Simulation summary

r²SCAN gives diffusion of the pair of substitutional P and a vacancy on Si sites along the Σ11 (113)[1-10] symmetric tilt grain boundary in fluorite CoSi2 (remark: not checked against measurements) a defect segregation energy, E_seg, from the CoSi2 bulk to the boundary (negative for attraction) of -1.55 eV.